DFT results

With DFT (r2SCAN), we obtain for Y2Mo4Cu3C3 (space group C2/c) a worst-axis ρ_0λ of 36.3 ×10⁻¹⁶ Ω m². Calculations on La3Mg4Rh4 (space group Immm) with DFT (r2SCAN) yield a R at λ = 450 nm of 56 %, a R at λ = 550 nm of 59 %, a R at λ = 633 nm of 61 % and a R at λ = 650 nm of 60 %. With r2SCAN + spin-orbit coupling, we obtain for BaCuF6 (space group P-1) a magnetic anisotropy constant K of 0.16 MJ/m³ and a MAE of 0.11 meV per magnetic atom. With r2SCAN+rVV10, we obtain for Ca5YTe6 (space group C2/m) a rigidity modulus of 29.2 GPa, a Young's modulus of 72.1 GPa, a lateral contraction ratio ν of 0.24, a density ρ of 4.68 g/cm^3, a bulk modulus (K) of 45.6 GPa and an elastic anisotropy (universal index) of 0.93.